First-principles data

Calculations on C5H4OS2 (space group P-1) with r2SCAN+D4 yield a magnetic moment of 0.00 μB per atom. Calculations on monoclinic Bi1 Li1 O2 (space group C2/c, #15) with r2SCAN+rVV10 yield a calculated band gap of 1.76 eV.